Calculated properties

We ran GAM on calcium polonide (CaPo) (Fm-3m) and found that its cell volume per atom is 37.6 Å3/atom. We ran DFT-LDA on CuPS3 (C2/m) (remark: doubtful: it relaxed to a cell whose proportions differ from the given one's by over 8%) and found that its cell volume per atom is 17.9 Å3/atom. We ran DFT (PBEsol) on IrRhAl6 (C2/m) and found that its cell volume per atom is 15.2 Å3/atom. When LiMgPdSn-type TiFeCoSn is calculated with MACE-MPA-0 (machine-learned potential), the cell volume per atom is 13.8 Å3/atom. We ran DFT (PBEsol) on the Er-Pt compound ErPt (Pnma) and found that its cell volume per atom is 21.3 Å3/atom. When CuHg3Co4S8 (copper mercury cobalt sulfide) (R-3m) is calculated with DFT (r2SCAN), the cell volume per atom is 17.6 Å3/atom. We ran HSE12 on Hf2Fe2IrRhAl2 (P-4m2) and found that its cell volume per atom is 14.4 Å3/atom. We ran DFT (r2SCAN) on CaMgTi2O6 (calcium magnesium titanium oxide) (Pmn21) and found that its cell volume per atom is 10.5 Å3/atom.